Calculated properties

transition-state theory on rev-vdW-DF2//r2SCAN+rVV10 predicts that the etch step HF(g) → F (on 1 Al) + H (on 1 O) (HF splitting its H-F bond, starting over Al and O) on a-Al2O3 with a surface fluorine concentration of 7.2 at./nm² (1.11 nm² cell) (remark: not checked against measurements; one patch of a glass that a learned potential made; the surface is metastable, as it has a lower form) has a log10 of the forward rate constant (s⁻¹) at 25 °C, starting from the adsorbed reactant of 6.4, a log10 of the forward rate constant (s⁻¹) at 250 °C, starting from the adsorbed reactant of 9.3 and a log10 of the forward rate constant (s⁻¹) at 600 °C, starting from the adsorbed reactant of 10.8.
transition-state theory on HSE06-D3(BJ)//r2SCAN+rVV10 predicts that the reaction BH2* → BH* + H* (decomposition of an adsorbed fragment; the group's H moves to a surface Si atom that is three or more bonds from its site, and its B atom bonds to a surface Si atom that is two bonds from its site) at the two atoms of one dimer (Si-BH2 and Si-H) on otherwise clean 2×1-reconstructed Si(001) under an in-plane strain of +3.0% (2.51 nm² cell) (remark: r2SCAN+rVV10 missed its lab check on barriers; a bare dimer is flat rather than buckled in some state; a spin crossing wasn't calculated; on this stretched face a flat dimer may be lower; the surface rearranged as it relaxed) has a log k (base 10, s⁻¹), 400 °C of -1.9, a log k (base 10, s⁻¹), 600 °C of 1.6, a log k (base 10, s⁻¹), 800 °C of 3.8 and a log k (base 10, s⁻¹), 1000 °C of 5.4.
transition-state theory on r2SCAN+rVV10 gives the reaction BH2* → BH* + H* (decomposition of an adsorbed fragment; the group's H moves to a surface Si atom that is three or more bonds from its site, and its B atom bonds to a surface Ge atom that is bonded to its site) at the two atoms of one dimer (Ge-BH2 and Ge-H) on otherwise uncovered silicon (001) surface with 2×1 periodicity (2.36 nm² cell) (remark: this method missed its lab check on barriers; a state with two lone dangling bonds may have a lower, spin-polarized form; the surface rearranged as it relaxed) a log k (base 10, s⁻¹), 400 °C of 2.3, a log k (base 10, s⁻¹), 600 °C of 4.7, a log k (base 10, s⁻¹), 800 °C of 6.3 and a log k (base 10, s⁻¹), 1000 °C of 7.4.
transition-state theory on r2SCAN+rVV10 predicts that the reaction O-H* + TiCl4 → O-TiCl3* + HCl (first ligand exchange) on hydroxylated β-Ga2O3(010) with 5.8 terminal and 5.8 bridging OH/nm² (1.37 nm² cell) (remark: this method missed its lab check on barriers; other bonds change too; the products lie above the transition state) has a log10 of the rate coefficient in s⁻¹ for the barrier crossing out of an intermediate at 100 °C of 5.7, a log10 of the rate coefficient in s⁻¹ for the barrier crossing out of an intermediate at 200 °C of 7.1, a log10 of the rate coefficient in s⁻¹ for the barrier crossing out of an intermediate at 300 °C of 8.1 and a log10 of the rate coefficient in s⁻¹ for the barrier crossing out of an intermediate at 400 °C of 8.7.
transition-state theory on r2SCAN+rVV10 predicts that the reaction SiH2Cl* → SiH2* + Cl* (further dissociation; following SiH2Cl2 → SiH2Cl* + Cl*; the grafted Si is bonded to three Ru of the surface) on bare Ru(0001) (1.01 nm² cell) (remark: not checked against measurements; a ligand had already left the adsorbed group, unlike in the equation; the starting fragment isn't quite the equation's) has a log k (base 10, s⁻¹), 100 °C of 7.4, a log k (base 10, s⁻¹), 200 °C of 8.0, a log k (base 10, s⁻¹), 300 °C of 8.4 and a log k (base 10, s⁻¹), 400 °C of 8.7.
transition-state theory on r2SCAN+rVV10 gives the reaction O-H* + SiH2(NHtBu)2 → O-SiH(NHtBu)2* + H2 (first ligand exchange) on SiO2 (amorphous, OH coverage 4.1 nm⁻²) (1.45 nm² cell) (remark: this method missed its lab check on barriers; one patch of a glass that a learned potential made) a log_10 k(100 °C) for barrier crossing by the adsorbed reactant (k in s⁻¹) of -10.1, a log_10 k(200 °C) for barrier crossing by the adsorbed reactant (k in s⁻¹) of -5.4, a log_10 k(300 °C) for barrier crossing by the adsorbed reactant (k in s⁻¹) of -2.4 and a log_10 k(400 °C) for barrier crossing by the adsorbed reactant (k in s⁻¹) of -0.2.
transition-state theory on r2SCAN+rVV10 predicts that the etch step *NbO + *Cl → NbOCl(g) (the Nb is an adatom, and takes Cl from the terrace) on Nb(110) with 0.8 Cl per nm² on its terrace (1.23 nm² cell) (remark: not checked against measurements; the products lie above the transition state; the saddle may be that of another motion) has a base-10 logarithm of the rate constant over the barrier, in s⁻¹, at 25 °C of 4.8, a base-10 logarithm of the rate constant over the barrier, in s⁻¹, at 250 °C of 8.2 and a base-10 logarithm of the rate constant over the barrier, in s⁻¹, at 600 °C of 9.9.
transition-state theory on HSE06-D3(BJ)//r2SCAN+rVV10 with a CCSD(T) cluster correction gives the reaction Si2H6(g) → SiH3* + SiH3* (dissociative adsorption) at the two atoms of one dimer (bare Si and bare Si) on H-terminated Si(001)-(2×1) apart from the reaction site, with one subsurface C atom directly below the reaction site (2.36 nm² cell) (remark: r2SCAN+rVV10 missed its lab check on barriers; a lower path may exist) a base-10 logarithm of the rate constant (s⁻¹) at 800 °C, with the adsorbed state as the initial state of 9.4 and a base-10 logarithm of the rate constant (s⁻¹) at 1000 °C, with the adsorbed state as the initial state of 9.9.
transition-state theory on r2SCAN+rVV10 gives the reaction O-H* + Si2Cl6 → O-Si(SiCl3)Cl2* + HCl (first ligand exchange; SiCl3 = trichlorosilyl) on hydroxylated monoclinic-phase HfO2 (001), bridging OH site density 7.6 per nm² (1.06 nm² cell) (remark: this method missed its lab check on barriers; a higher saddle may lie on the way; a lower path may exist) a base-10 logarithm of the rate constant (s⁻¹) at 100 °C, with the adsorbed state as the initial state of -12.1, a base-10 logarithm of the rate constant (s⁻¹) at 200 °C, with the adsorbed state as the initial state of -6.8, a base-10 logarithm of the rate constant (s⁻¹) at 300 °C, with the adsorbed state as the initial state of -3.3 and a base-10 logarithm of the rate constant (s⁻¹) at 400 °C, with the adsorbed state as the initial state of -0.8.
transition-state theory on ωB97M-V//r2SCAN+rVV10 with a CCSD(T) cluster correction gives the reaction N-H* + N-SiH3* → (N)2SiH2* + H2 (later ligand exchange; following N-H* + SiH3(NiPr2) → N-SiH3* + HNiPr2; the grafted Si is bonded to one NH of the surface) on β-Si3N4(0001) with mixed NH2 (6.0 per nm²) and NH (6.0 per nm²) termination (1.50 nm² cell) (remark: r2SCAN+rVV10 missed its lab check on barriers) a log k (base 10, s⁻¹), 100 °C of -19.2, a log k (base 10, s⁻¹), 200 °C of -12.8, a log k (base 10, s⁻¹), 300 °C of -8.6 and a log k (base 10, s⁻¹), 400 °C of -5.6.
transition-state theory on rev-vdW-DF2//r2SCAN+rVV10 predicts that the reaction SiMe3* → SiMe2* + Me* (further dissociation; following SiMe3(NMe2) → SiMe3* + NMe2*; the grafted Si is bonded to three W of the surface) on pristine W(110) surface (1.13 nm² cell) (remark: not checked against measurements) has a log k (base 10, s⁻¹), 100 °C of 6.9, a log k (base 10, s⁻¹), 200 °C of 8.2, a log k (base 10, s⁻¹), 300 °C of 9.0 and a log k (base 10, s⁻¹), 400 °C of 9.6.
transition-state theory on rev-vdW-DF2//r2SCAN+rVV10 gives the reaction SiMe3* → SiMe2* + Me* (further dissociation; following SiMe3(NMe2) → SiMe3* + NMe2*; the grafted Si is bonded to three Mo of the surface) on pristine Mo(110) surface (1.12 nm² cell) (remark: not checked against measurements) a log k (base 10, s⁻¹), 100 °C of 6.5, a log k (base 10, s⁻¹), 200 °C of 7.8, a log k (base 10, s⁻¹), 300 °C of 8.6 and a log k (base 10, s⁻¹), 400 °C of 9.2.
transition-state theory on HSE06-D3(BJ)//r2SCAN+rVV10 predicts that the ligand transfer F* + Si(CH3)4 → CH3* + SiF(CH3)3, which hands CH3 to a top Zr atom (originally bonded to 6 F) on β-ZrF4 (-111) surface (1.80 nm² cell) (remark: r2SCAN+rVV10 missed its lab check on barriers) has a base-10 logarithm of the forward rate constant in s⁻¹ at 150 °C, with the adsorbed state as the initial state of -12.0, a base-10 logarithm of the forward rate constant in s⁻¹ at 250 °C, with the adsorbed state as the initial state of -7.5 and a base-10 logarithm of the forward rate constant in s⁻¹ at 350 °C, with the adsorbed state as the initial state of -4.5.
transition-state theory on r2SCAN+rVV10 gives the etch step *AuF2 + *F → AuF3(g) (the Au is an adatom, and takes F from the terrace) on Au(111) with 7.7 F/nm² on the terrace (1.16 nm² cell) (remark: not checked against measurements; a higher saddle may lie on the way; a lower path may exist; a structure isn't fully relaxed; the products lie above the transition state) a base-10 logarithm of the rate constant over the barrier, in s⁻¹, at 25 °C of 0.4, a base-10 logarithm of the rate constant over the barrier, in s⁻¹, at 250 °C of 5.5 and a base-10 logarithm of the rate constant over the barrier, in s⁻¹, at 600 °C of 8.2.
transition-state theory on r2SCAN+rVV10 gives the etch step (*Ge)(*GeH)2GeH + H2O(g) + H2O(g) → (*GeH)2GeH(OH) + *GeH + H2O(g) (H2O breaking the Ge-Ge back bond, with a second H2O as the proton's relay) on slab of Ge(110) whose top-layer atoms are each capped with one H (1.36 nm² cell) (remark: this method missed its lab check on barriers) a log10 of the forward rate constant (s⁻¹) at 25 °C, starting from the adsorbed reactant of -17.3, a log10 of the forward rate constant (s⁻¹) at 250 °C, starting from the adsorbed reactant of -6.1 and a log10 of the forward rate constant (s⁻¹) at 600 °C, starting from the adsorbed reactant of -0.1.
transition-state theory on HSE06-D3(BJ)//r2SCAN+rVV10 predicts that the reaction Cl* + H* → HCl(g) (recombinative desorption) at the two atoms of one dimer (Ge-Cl and Ge-H) on otherwise clean Si0.75Ge0.25(001)-(2×1) coherently strained to Si (−1.0% strain) (2.36 nm² cell) (remark: r2SCAN+rVV10 missed its lab check on barriers; one random arrangement of the alloy; the products lie above the transition state) has a log k (base 10, s⁻¹), 400 °C of 1.2, a log k (base 10, s⁻¹), 600 °C of 3.9, a log k (base 10, s⁻¹), 800 °C of 5.7 and a log k (base 10, s⁻¹), 1000 °C of 6.9.